Calculated properties

amorphous InGaZnO4 of low density (5.24 g/cm³), O atom (bonded to 2 In and 1 Zn; 3.50 Å from the defect) at an O vacancy holding one H (charge +1; as H on metal; the missing O was bonded to 1 In, 1 Ga and 1 Zn; nearest metals Ga at 1.5 Å, Zn at 2.4 Å, In at 3.3 Å, Zn at 3.4 Å and Zn at 3.4 Å) by r²SCAN (remark: not checked against measurements; a learned potential made the glass; without the cell's charged background, about 0.2 eV higher per unit of positive charge; with the core hole its sign may differ) → initial-state contribution to the O 1s binding energy shift from the average over O atoms in the defect-free film -0.28 eV, O 1s binding energy shift in the initial-state approximation, relative to the same atom without the defect -0.08 eV